Calculated properties

CaAg2Te2 in P-3m1 | AM05 | hole effective mass m_h* harmonically averaged over directions 0.230 m0
SrZn2PbTeSe3 in No. 6 | DFT-r2SCAN | hole effective mass m_h* harmonically averaged over directions 0.538 m0
PbGe4SeTe4 in No. 139 | DFT (LDA) (remark: doubtful) | hole effective mass m_h* harmonically averaged over directions 0.139 m0
CsKBi2O5 in No. 1 | DFT-PBEsol (remark: doubtful) | hole effective mass m_h* harmonically averaged over directions 1.343 m0
RbPN2 in No. 227 | DFT-HSE06 (remark: doubtful) | hole effective mass m_h* harmonically averaged over directions 0.673 m0
AlInGa2O6 in No. 8 | rVV10 (remark: doubtful) | hole effective mass m_h* harmonically averaged over directions 1.598 m0
Ag2HgBr2I2 in P1 | GFN1-xTB (tight binding) | hole effective mass m_h* harmonically averaged over directions 0.977 m0 | shear modulus (VRH average) 5.77 GPa | modulus of elasticity (Hill average) 14.92 GPa | Poisson's ratio ν_H in the Hill approximation 0.293 | polycrystalline longitudinal sound velocity 1.882 km/s
Al8P7As in No. 216 | DFT (LDA) | hole effective mass m_h* harmonically averaged over directions 0.316 m0
Li2MgHfSe4 in No. 10 | WC | hole effective mass m_h* harmonically averaged over directions 0.411 m0
TiMn2O6 in P-31m | DFT-HSE06 (remark: not the ground state; doubtful) | hole effective mass m_h* harmonically averaged over directions 0.751 m0
Mg2In2Se3Te2 in No. 164 | r2SCAN+D3(BJ) | hole effective mass m_h* harmonically averaged over directions 0.363 m0
CsTaTeO6 in No. 149 | DFT-r2SCAN | hole effective mass m_h* harmonically averaged over directions 1.994 m0
Mg5ZnS2Te4 in No. 156 | AM05 | hole effective mass m_h* harmonically averaged over directions 0.510 m0
Mg2Zn2STe3 in No. 25 | MS0 | hole effective mass m_h* harmonically averaged over directions 0.503 m0 | ΔH_mix relative to Mg4STe3 (Pmm2) and Zn4STe3 (Pmm2) 17.11 meV/atom
KRbLaYTe3S in No. 6 | DFT-PBEsol | hole effective mass m_h* harmonically averaged over directions 0.443 m0 | shear modulus (VRH average) 16.82 GPa | modulus of elasticity (Hill average) 42.37 GPa | highest Γ-point phonon frequency of the simulation cell 208.0 cm⁻¹ | ΔH_mix relative to KRbLaYTe4 (P2/m) and KRbLaYS4 (P2/m) 10.34 meV/atom | Poisson's ratio ν_H in the Hill approximation 0.260
Cu2GaAlSe2S2 in P1 | WC | hole effective mass m_h* harmonically averaged over directions 0.379 m0 | ΔH_mix relative to Cu2GaAlSe4 (I-4) and Cu2GaAlS4 (I-4) 1.577 meV/atom
BaCdF4 in No. 63 | MS-B86bl (remark: doubtful) | hole effective mass m_h* harmonically averaged over directions 2.358 m0
Ba2PbSrO4 in No. 123 | TM | hole effective mass m_h* harmonically averaged over directions 0.207 m0
MgCd4SSe4 in R3m | DFT (LDA) | hole effective mass m_h* harmonically averaged over directions 0.204 m0
Cs3KH4 in Pm-3m | DFT-PBEsol | hole effective mass m_h* harmonically averaged over directions 0.580 m0 | shear modulus (VRH average) 7.88 GPa | modulus of elasticity (Hill average) 19.06 GPa | elastic tensor component C11 26.71 GPa | elastic tensor component C12 3.01 GPa | elastic tensor component C44 5.96 GPa
Tl2HfZrS4Cl2 in No. 6 | r2SCAN+SOC (remark: doubtful) | hole effective mass m_h* harmonically averaged over directions 1.005 m0
AlSiO3 in No. 162 | HISS | hole effective mass m_h* harmonically averaged over directions 0.816 m0 | shear modulus (VRH average) 102.7 GPa | modulus of elasticity (Hill average) 258.1 GPa | elastic tensor component C11 404.8 GPa | elastic tensor component C12 105.8 GPa | elastic tensor component C13 80.95 GPa
MgCd3TeS2Se in No. 6 | MS1 | hole effective mass m_h* harmonically averaged over directions 0.451 m0 | ΔH_mix relative to MgCd3S3Se (Pm) and MgCd3Te3Se (Pm) 24.69 meV/atom
Rb4Pd2Se3S in No. 8 | DFT-PBEsol (remark: doubtful) | hole effective mass m_h* harmonically averaged over directions 1.453 m0